{"formula": "H interstitial in an amorphous In-Si mixed oxide (In:Si = 14:1 by moles of metal)", "case": "charge +1, H bonded to an O whose In neighbours lie at 2.18, 2.21, 2.44 Å, next O at 2.48 Å from the H", "xc": "r2SCAN", "remark": "a learned potential made the glass; this method's wavenumbers just missed their lab check", "harmonic O-H stretch wavenumber [cm-1]": 3754, "O-H bond length [Å]": 0.965, "Bader charge of H [e]": 0.56}
{"formula": "interstitial H in amorphous In-Ga-Sn oxide (In:Ga:Sn = 1:1:1)", "case": "charge +1, as a hydroxyl whose O is bonded to Ga at 1.91 Å, In at 2.16 Å, with the next O 1.75 Å from H", "xc": "r2SCAN", "remark": "a learned potential made the glass; this method's wavenumbers just missed their lab check", "harmonic O-H stretch wavenumber [cm-1]": 3343, "O-H bond length [Å]": 0.983, "Bader charge of H [e]": 0.61}